Computed values

Formula & Symmetry & Case & Theory & Remark & Defect formation energy [eV] \\
\hline
Al7Te10 & R32 & neutral Te vacancy (site 1 of 5), 34-atom cell, Te-rich & LDA & doubtful: it includes the strain energy of another functional's geometry & 2.5 \\